DFT results

Calculations on PbI2(0001) on top of cubic CdS(110) with r2SCAN+rVV10 with HSE06 band edges yield a valence band offset ΔEv (positive if lower in CdS) of -0.195 eV and a conduction band offset ΔEc (positive if lower in CdS) of -0.107 eV.